Simulation summary

Within PET-OMat-S (machine-learned potential), LaGaSe2 (space group R-3m) is found to have a V/N of 30.0 Å³ per atom. Within DFT-PBEsol, NiAuSn (space group I4/mmm) (+1.5% uniaxial deformation along [100]) is found to have a D(E) averaged from about 0.2 eV below to about 0.2 eV above EF of 0.667 states/eV per atom, a strain-induced change in total energy of 1.226 meV per atom and a tension-positive uniaxial stress of 1.521 GPa. LaIrSiC (space group P4/nmm) was studied in DFT-r2SCAN, where its resistivity ρ at 300 K equals 26.2 μΩ·cm. Within OFR2, Ca2AgCd (space group Fm-3m) is found to have a formation energy of -0.27 eV/atom.